{"compound": "4H-silicon carbide", "system": "point defect Au_{Si}, 4H polytype, hexagonal silicon site, q = -1, 2 unpaired spins, without phonon-carrier scattering, defect density 1e20 cm⁻³", "method": "r2SCAN + T-matrix and Boltzmann transport", "remark": "this method missed its lab check on dopants that give free carriers; the defect's scattering is probably a little low; leaves out scattering by the defect's spin or reorientation; the force constants are rough; sensitive to a small gap between the defect's levels", "mean phonon-defect scattering rate (2 THz) [ns⁻¹]": 190, "mean phonon-defect scattering rate (3 THz) [ns⁻¹]": 260, "mean phonon-defect scattering rate (4 THz) [ns⁻¹]": 89, "mean phonon-defect scattering rate (6 THz) [ns⁻¹]": 240, "mean phonon-defect scattering rate (8 THz) [ns⁻¹]": 160, "mean phonon-defect scattering rate (12 THz) [ns⁻¹]": 120}